crystal & symmetry & system & method & result \\
\hline
Rb2TiO3 & Cmcm & - & r2SCAN+rVV10 & incompressibility 61 GPa \\
AgAlHg$_2$Se$_4$ & I$\bar{4}$2m, no. 121 & - & r2SCAN+rVV10 & heat of formation -0.47 eV per atom \\
Ga$_2$GeMgN$_4$ & Pmn2$_1$, no. 31 & - & HSE & calculated smallest direct gap 3.64 eV; D$_{calc}$ 5.27 g/cc; energy relative to competing phases 3 meV atom⁻¹ \\
Hf$_5$N$_2$ (22$\bar{1}$) & C2/c, no. 15 & - & r²SCAN & work function φ 3.98 eV \\
La3ZnSi3 & Imm2 & (001) surface & r²SCAN & surface energy γ 0.64 J/m2 \\
In$_7$Rb & R$\bar{3}$m, no. 166 & - & r²SCAN & calculated band gap 0.00 eV \\
Bi$_4$HgPd$_6$Sr & P$\bar{1}$, no. 2 & - & r²SCAN & shear elastic modulus 12 GPa; E 34 GPa \\
InNa$_3$S$_3$ (111) & C2/c, no. 15 & - & r2SCAN+rVV10 & surface energy γ 0.41 J/m2 \\
CuO$_4$PdZn & Imma, no. 74 & - & r²SCAN & net magnetic moment μ 0.00 μ_B/atom \\
Ni$_{12}$Si$_7$Y$_2$ & P$\bar{6}$, no. 174 & - & r²SCAN & volume per atom 12.6 Å³ per atom \\
Fe$_5$Sn (31$\bar{1}$) & C2/m, no. 12 & - & r²SCAN & work function φ 3.93 eV \\
Al$_4$AuRu$_3$ (112) & Pmmm, no. 47 & - & r²SCAN & work function φ 4.80 eV \\